Calculated properties

compound; symmetry; case; method; result
TaTi₂SnS₈; C2/m; neutral S-site vacancy (site 3 of 4), supercell of 24 atoms; r2SCAN+D3(BJ); "mean radial displacement of the defect's first coordination shell (positive outward) -0.135 angstrom; largest displacement of a host atom 1.279 angstrom"
CdZnO₂; Cmc2₁; (010) slab, 12.6-Å-thick slab; PET-OMat-S (machine-learned potential); E_surf 0.91 J/m2
TiHg₂Cd; P4/mmm; neutral Hg-on-Ti antisite, 32-atom cell, chemical potentials of the pure elements; PET-OMat-S (machine-learned potential); formation energy 0.75 eV
WC-type RuB; -; Cd-for-Ru substitution, 1 out of 18; MACE-MPA-0 (machine-learned potential); substitution energy 3.22 eV
In₄GeS₃; Pmmn; (100) slab, 8.3-Å-thick slab; r2SCAN+rVV10; DOS near E_F (about ±0.2 eV) 0.401 states/eV per atom
V₂MoRu₃; P4/mmm; neutral vanadium-on-Ru antisite (14-fold site), supercell of 24 atoms; PBEsol; DOS near E_F (about ±0.4 eV) 0.868 states/eV per atom
Ni₂CuAl; I4/mmm; (100) slab, 5.6-Å-thick slab; MACE-MPA-0 (machine-learned potential); E_surf 1.90 J/m2
FrK₂H₃; P3̄m1; (112̄0) slab, 6.2-Å-thick slab; HSE06; theoretical VBM–CBM gap 2.82 eV